[PBE0-D3(BJ)//ωB97X-D3(BJ)] gaseous InCl(OiPr), name: chloro(isopropoxo)indium (remark: not checked against measurements; the ion is at best metastable): first adiabatic ionization energy = 7.48 eV
[ωB97X-D3(BJ)] gaseous WOBr4⁺, doublet, rearranged, cation of: tetrabromooxotungsten: ZPE = 0.200 eV, min. harmonic vib. freq. = 34 1/cm, highest harmonic vibrational frequency = 1137 1/cm
[PBE0-D3(BJ)//ωB97X-D3(BJ)] process e⁻ + HCOOH → HCO⁻ + OH (DEA, gas phase), parent molecule: formic acid (remark: not checked against measurements): thermochemical threshold at 0 K = 4.40 eV
[HSE06 on r²SCAN geometries] GaN [P63mc], Al on Ga's site at the threading mixed (a+c) dislocation, Burgers vector 1/3⟨11-23⟩, line along [0001], glide plane (1-100), lowest core structure found, one defect per 10.4 Å of line (remark: not checked against measurements): ground-state charge of the core-segregated defect with E_F at the middle of the band gap = 0.00 e, thermodynamically stable defect charge state in bulk, midgap Fermi level = 0.00 e
[r²SCAN with HSE06 band edges] zinc-blende GeSi [No. 216], germanium-site lead, with the pure elements as reservoirs (remark: not checked against measurements): midgap formation energy = 1.28 eV, favored charge state for the Fermi level at the gap center = 0.00 e
[r2SCAN] Mg-doped wurtzite ZnO with Mg on 16.7% of cation sites, stress-free, one quasi-random Zn40Mg8O48 cell, lowest unconstrained path found for polarization reversal in 48 formula units (remark: not checked against measurements): ferroelectric switching barrier = 57.7 meV per formula unit
[LAK on r²SCAN geometries] amorphous InGaZnO4 of low density (4.75 g/cm³), Ga atom (neighbours O at 1.80, 1.81, 1.84 and 1.88 Å; nearest metal In at 2.99 Å; 2.21 Å from the defect) at an O vacancy (charge +2; the missing O was bonded to 3 In and 1 Ga; nearest metals In at 2.0 Å, Ga at 2.2 Å, In at 2.4 Å, In at 2.8 Å and Zn at 3.5 Å) (remark: such values missed their lab check; a learned potential made the glass): C_Q(⁷¹Ga) = 11.7 MHz, asymmetry parameter of the nuclear quadrupole interaction = 0.67
[RPBE on rescaled rev-vdW-DF2 geometries] As_Cu defect 1.2 Å below the Cu(110) surface, As relaxes off the site (remark: the same calculation in rev-vdW-DF2 missed its lab check on pure metals): E_subst for As replacing Cu, with μ(As) = E(AsH3, gas) − (3/2)E(H2, gas) and μ(Cu) = E(solid Cu) per atom = -0.68 eV, segregation energy relative to the equivalent site 3.7 Å below the surface (negative if this site is favored) = -0.61 eV
[ωB97M-V/C-PCM//B3LYP-D4] peracetic acid (PAA) oxidation of the Si–Si bond of the Si model cluster SiH2(OH)–SiH2F in aqueous solution, 3 further explicit waters, etchant at 1 mol/L, multistep oxidation (remark: this method missed its lab check): Gibbs energy of activation at 25 °C taken as the largest increase from the reactants or any preceding minimum = 75.2 kJ/mol, base-10 logarithm of the per-bond Eyring rate in s⁻¹ at 25 °C and an etchant concentration of 1 mol L⁻¹ = -0.4
[r²SCAN+rVV10] atomic Cl adsorbed on amorphous Si3N4 with 4.3 F and 4.3 NH per nm², coverage 0.86 per nm² (remark: one small patch, and a learned potential made the glass; the surface is metastable, as it has a lower form; a bond of the surface opens): shortest bond length between an Cl atom of the adsorbate and an Si atom of the surface = 2.04 angstrom
[transition-state theory on optB88-vdW//r²SCAN+rVV10] bare W(110), reaction C5H13O2Si* → C3H7* + C2H6O2Si* at a full inhibitor layer of trimethoxy(propyl)silane (bound by Si(nPr)(OMe)3 → SiC5H13O2* + CH2O* + ½ H2; 2.0 per nm²), 1.48 nm² cell (remark: r2SCAN+rVV10 missed its lab check on layers' densities and losses; an unconfirmed saddle; the products may lie far above their lowest places; with estimated vibrations): log10 k_r (reverse reaction, k_r in s⁻¹) at 250 °C = 11.1
[HSE06 on r²SCAN geometries] Zn atom inserted into amorphous CaMgSi2O6, charge +2, Fermi level at mid-gap, mean over cells' lowest sites (remark: not checked against measurements; a learned potential made the glass): solution energy with a gas-phase Zn atom as reference = -1.60 eV